First-principles data

Within PBEsol, a (110)-oriented surface of NdCu2In (No. 225) (4.7 Å slab) is found to have a specific surface energy of 1.02 J m⁻².
Within r2SCAN, a Sn atom occupying a Ga lattice site in ZnGaAsS (No. 160) (1/13 substitution) is found to have a computed largest energy gap near the Fermi level of 1.318 eV and a computed ε(lowest unoccupied) − ε(highest occupied) of 0.000 eV.